crystal	space group	case	functional	distance from the O atom to its nearest neighbour, Mg (charge 0) [Å]	displacement of the O atom from the lattice site (charge 0) [Å]
ordered Mg0.25Zn0.75Se	No. 215	O_Se center, an ordered alloy	DD-RSH-CAM	2.00	0.04